First-principles data

[PBEsol] CoGe (1 1 0) (Pm3̄m), 6.1 Å slab: net magnetization = 0.04 Bohr magnetons per atom
[rSCAN] HfTiV₂O₈ (C222): net magnetization = 0.17 Bohr magnetons per atom
[PBEsol] HfFe6Ge6 (P6/mmm), (10-11) surface, 11.3 Å film (remark: not the ground state): net magnetization = 0.73 Bohr magnetons per atom
[LDA] ScFeCl₆ (R3), 2D slab, 1L: net magnetization = 0.62 Bohr magnetons per atom
[r2SCANh] NdYTa₂O₈ (P2): net magnetization = 0.25 Bohr magnetons per atom
[PBE] CoAg (P6̄m2): net magnetization = 0.88 Bohr magnetons per atom
[RPBE] LaMnSi₂ (0 0 1) (Cmcm), 4.0 Å slab: net magnetization = 0.92 Bohr magnetons per atom
[PBEsol] RuFe2Ni3 (P4/mmm), (110) surface, 3.5 Å film: net magnetization = 1.24 Bohr magnetons per atom
[WC] face-centered cubic Co (0 0 1), 3.5 Å slab: net magnetization = 1.80 Bohr magnetons per atom
[PBEsol] CoNi (101̄0) (R3̄m), 4.2 Å slab: net magnetization = 1.24 Bohr magnetons per atom
[r²SCAN] hcp Ni (0001), 18.1 Å slab: net magnetization = 0.72 Bohr magnetons per atom
[PBEsol] Sr₂CoNiO₅ (P4/mmm): net magnetization = 0.47 Bohr magnetons per atom
[PBE] bcc Fe (0 0 1) (Im3̄m), 9.9 Å slab: net magnetization = 2.53 Bohr magnetons per atom
[r2SCAN+D3(BJ)-ATM] MoRu (Pm3̄m): net magnetization = 0.68 Bohr magnetons per atom
[r²SCAN] Fe3CoB2 (Fmm2), (110) surface, 5.3 Å film: net magnetization = 1.37 Bohr magnetons per atom
[LDA] WGeSi, (100)-oriented film, thickness of about 8 Å, with substitution of the outermost Ge by V: net magnetization = 0.10 Bohr magnetons per atom